First-principles data

According to HSE12s, the (100) surface plane of orthorhombic Ta2Si in Pnma (thickness t = 6.7 Å) (remark: doubtful: it includes the strain energy of another functional's geometry) has a surface energy of 3.54 J m-2.
At the HSE level, the (001) surface of VMo2 in I4/mmm (18.4 Å film) (remark: doubtful: it includes the strain energy of another functional's geometry) shows a surface energy of 4.07 J m-2.
At the r²SCAN level, the (110) surface plane of orthorhombic ZrSnS4 in Imma (thickness t = 10.3 Å) shows a surface energy of 0.39 J m-2.
At the GGA-PBEsol level, the (010) surface plane of orthorhombic Ti5Ge in Cmmm (thickness t = 19.1 Å) shows a surface energy of 2.15 J m-2.
At the Stillinger-Weber (force field) level, the (010) surface plane of monoclinic Cd2ZnSeTe2 in Cm (thickness t = 8.8 Å) shows a surface energy of 0.68 J m-2.
According to r2SCAN+SOC, the (110) surface plane of tetragonal VIr8 in I4/mmm (thickness t = 11.4 Å) (remark: doubtful: it includes the strain energy of another functional's geometry) has a surface energy of 2.97 J m-2.
At the vdW-DF-cx level, the (110) surface plane of orthorhombic Ag3GeS4 in Pmn2_1 (thickness t = 10.2 Å) (remark: doubtful: it includes the strain energy of another functional's geometry) shows a surface energy of 0.33 J m-2.
At the PET-MAD-S 1.6 (machine-learned potential) level, the (001) surface plane of tetragonal Ir2Rh in I4_1/amd (thickness t = 22.9 Å) shows a surface energy of 2.78 J m-2.
According to SevenNet-0 (machine-learned potential), the (110) surface plane of tetragonal Ta5Mo4Ni in P4/mmm (thickness t = 9.0 Å) has a surface energy of 2.38 J m-2.
At the vdW-DF-cx level, the (100) surface plane of tetragonal ZrNi2Si2 in I4/mmm (thickness t = 11.2 Å) (remark: doubtful: it includes the strain energy of another functional's geometry) shows a surface energy of 2.73 J m-2.
According to HISS, the (110) surface of TiTa4Mo5 in P4/mmm (9.0 Å film) (remark: doubtful: it includes the strain energy of another functional's geometry) has a surface energy of 2.90 J m-2.
At the r²SCAN level, the (10-10) surface plane of hexagonal NbAu2 in P6/mmm (thickness t = 16.0 Å) shows a surface energy of 2.07 J m-2.
At the PET-OMat-S (machine-learned potential) level, the (110) surface of TiTaNbRh in P4mm (9.0 Å film) shows a surface energy of 2.03 J m-2.
At the GGA-PBEsol level, the (100) surface plane of tetragonal RbCaSb in P4/nmm (thickness t = 10.7 Å) shows a surface energy of 0.44 J m-2.
At the MACE-MPA-0+D3(BJ) (machine-learned potential) level, the (001) surface plane of monoclinic CuIrS2 in C2/m (thickness t = 12.2 Å) shows a surface energy of 1.05 J m-2.
According to HSE, the (010) surface plane of orthorhombic PdAu4Al in Amm2 (thickness t = 4.0 Å) (remark: doubtful: it includes the strain energy of another functional's geometry) has a surface energy of 1.09 J m-2.
According to SevenNet-0 (machine-learned potential), the (110) surface of TiRhAs in F-43m (6.2 Å film) has a surface energy of 1.13 J m-2.
According to r2SCAN+SOC, the (010) surface plane of monoclinic Sr2AuCu in P2_1/m (thickness t = 6.7 Å) (remark: doubtful: it includes the strain energy of another functional's geometry) has a surface energy of 0.65 J m-2.
At the GGA-PBEsol level, the (110) surface plane of tetragonal Sc4ZrRu5 in P4/mmm (thickness t = 6.8 Å) shows a surface energy of 2.24 J m-2.
At the SOGGA level, the (11-20) surface plane of trigonal CaPb2Te3 in P-3m1 (thickness t = 11.3 Å) shows a surface energy of 0.53 J m-2.
According to r2SCAN+SOC, the (10-10) surface plane of trigonal Au5CuSn6 in P-31m (thickness t = 19.3 Å) (remark: doubtful: it includes the strain energy of another functional's geometry) has a surface energy of 0.70 J m-2.
According to HISS, the (110) surface of Y3Cu4Zn2 in C2/m (3.9 Å film) (remark: doubtful: it includes the strain energy of another functional's geometry) has a surface energy of 1.34 J m-2.
At the GGA-PBEsol level, the (100) surface of Ta2Nb4CN5 in C2/m (16.9 Å film) shows a surface energy of 2.62 J m-2.
At the HSE level, the (100) surface plane of monoclinic RuAsSe in P2_1 (thickness t = 11.2 Å) (remark: doubtful: it includes the strain energy of another functional's geometry) shows a surface energy of 1.00 J m-2.